Calculated properties

At the PBEsol level, rhombohedral RaPtCl6 [R-3m, no. 166] (+1.5% biaxial strain in the (0001) plane, other dimensions held) shows an onset of strong absorption (10 per μm) of 2.333 eV, a reflectance at 589 nm of 22.73 %, a refractive index at 589 nm of 2.807, an extinction coefficient at 589 nm of 0.194, a refractive index at 193 nm of 1.885 and an extinction coefficient at 193 nm of 0.310.
At the WC level, tetragonal CsAgCdSe2 [I-4m2, no. 119] shows an onset of strong absorption (10 per μm) of 2.516 eV, a reflectance at 589 nm of 23.85 %, a refractive index at 589 nm of 2.825, an extinction coefficient at 589 nm of 0.457, a refractive index at 193 nm of 1.577 and an extinction coefficient at 193 nm of 2.061.
According to HSE06, orthorhombic Th4N2Bi2SO [C222, no. 21] has an onset of strong absorption (10 per μm) of 1.189 eV, a reflectance at 589 nm of 37.23 %, a refractive index at 589 nm of 3.925, an extinction coefficient at 589 nm of 0.868, a refractive index at 193 nm of 1.540 and an extinction coefficient at 193 nm of 1.771.
According to HSE06, magnesium metasilicate post-perovskite [Cmcm, no. 63] has an onset of strong absorption (10 per μm) of 8.434 eV, a reflectance at 589 nm of 6.846 %, a refractive index at 589 nm of 1.709, an extinction coefficient at 589 nm of 0.000, a refractive index at 193 nm of 1.845 and an extinction coefficient at 193 nm of 0.000. In experiments on MgSiO3 (enstatite (orthorhombic)), the refractive index is 1.65 (at 589 nm, single value).
At the HSE06 level, monoclinic Zn4PbGeO8 [C2/m, no. 12] shows an onset of strong absorption (10 per μm) of 4.309 eV, a reflectance at 589 nm of 10.74 %, a refractive index at 589 nm of 1.975, an extinction coefficient at 589 nm of 0.000, a refractive index at 193 nm of 2.092 and an extinction coefficient at 193 nm of 0.474.
According to PBEsol, trigonal PbMg2Cl6 [P-31m, no. 162] (+3.38% shear strain between [1-100] and [11-20]) has an onset of strong absorption (10 per μm) of 4.184 eV, a reflectance at 589 nm of 12.26 %, a refractive index at 589 nm of 2.078, an extinction coefficient at 589 nm of 0.000, a refractive index at 193 nm of 1.313 and an extinction coefficient at 193 nm of 0.778.
According to HSE06, monoclinic BaPb2O3 [C2/c, no. 15] (at 2 GPa) has an onset of strong absorption (10 per μm) of 3.224 eV, a reflectance at 589 nm of 17.53 %, a refractive index at 589 nm of 2.441, an extinction coefficient at 589 nm of 0.000, a refractive index at 193 nm of 1.866 and an extinction coefficient at 193 nm of 1.411.
According to rSCAN, As4GeS8 [F-43m] (at 4.5 GPa) has an onset of strong absorption (10 per μm) of 1.866 eV, a reflectance at 589 nm of 40.05 %, a refractive index at 589 nm of 4.247, an extinction coefficient at 589 nm of 0.897, a refractive index at 193 nm of 1.716 and an extinction coefficient at 193 nm of 2.199.
At the mBJ level, orthorhombic InB3N2P2 [Pmm2, no. 25] (+3% biaxial strain in the (010) plane, other dimensions held) shows an onset of strong absorption (10 per μm) of 1.256 eV, a reflectance at 589 nm of 31.61 %, a refractive index at 589 nm of 2.949, an extinction coefficient at 589 nm of 1.286, a refractive index at 193 nm of 1.999 and an extinction coefficient at 193 nm of 0.782.
At the HSE06+D3(BJ) level, monoclinic SeOCl2 [P21/m, no. 11] (at 1.5 GPa) shows an onset of strong absorption (10 per μm) of 4.383 eV, a reflectance at 589 nm of 13.05 %, a refractive index at 589 nm of 2.131, an extinction coefficient at 589 nm of 0.000, a refractive index at 193 nm of 1.483 and an extinction coefficient at 193 nm of 1.222.
According to r2SCAN, monoclinic PbN3Cl [P21/m, no. 11] has an onset of strong absorption (10 per μm) of 3.318 eV, a reflectance at 589 nm of 18.42 %, a refractive index at 589 nm of 2.504, an extinction coefficient at 589 nm of 0.000, a refractive index at 193 nm of 1.833 and an extinction coefficient at 193 nm of 1.595.
At the rev-vdW-DF2 level, rhombohedral H4GeNCl3 [R3, no. 146] (remark: doubtful: it relaxed to a cell whose proportions differ from the given one's by over 8%) shows an onset of strong absorption (10 per μm) of 2.558 eV, a reflectance at 589 nm of 17.70 %, a refractive index at 589 nm of 2.447, an extinction coefficient at 589 nm of 0.103, a refractive index at 193 nm of 1.755 and an extinction coefficient at 193 nm of 0.867.